Simulation summary

BaZn$_2$Sb$_2$ in Pnma | HSEsol | volume: 26.9 Å³ per atom
double perovskite Ba$_2$YRuO$_6$ | DFT (PBE) | formation energy: -2.46 eV per atom
TlAgPb2F6 in P3m1 | DFT (PBEsol) | volume: 17.4 Å³ per atom
La$_2$ZnAs$_4$ in P-4m2 | r2SCAN meta-GGA | calculated band gap: 0.00 eV
FeNiP in P4/nmm | r2SCAN meta-GGA | volume: 11.4 Å³ per atom
Na$_2$ZnSiS$_4$ in Pna2$_1$ | HSEsol | volume: 21.2 Å³ per atom
PrMg$_3$Te$_4$ in P3m1 | r2SCAN meta-GGA | formation energy: -1.18 eV per atom
Pd(BF$_4$)F in Cmcm | the learned potential PET-OMATPES | height above the crystal of the lowest other structure found, in a learned potential at its own relaxed structures: -50 meV per atom
FeCoPt$_2$ in P4/mmm | r2SCAN meta-GGA | formation energy: -0.29 eV per atom
MgNiPb in Pnma, no spin | r2SCAN meta-GGA | volume: 19.6 Å³ per atom
CsNO3 in R3m | r²SCAN+rVV10 | bulk modulus: 20 GPa [measured: CsNO3 (P31): bulk modulus 19.2 GPa]
Ac₂AlTiO₆ in I4/mmm, No. 139 | r²SCAN+U | lead of parallel spins over the best other order: -10 meV per magnetic atom